Computed values

| Compound | Symmetry | System | Functional | Result |
|---|---|---|---|---|
| trigonal WReSSe3 | P3m1 | at a pressure of 4 GPa | DFT-PBEsol | density of states within about 0.2 eV of the Fermi level 0.478 states/eV per atom; largest spin moment on one atom 0.000 μB |
| hexagonal WSi2 (tungsten silicide) | P6/mmm | - | WC | density of states within about 0.2 eV of the Fermi level 0.421 states/eV per atom; mean Fermi velocity 7.823 10⁵ m/s |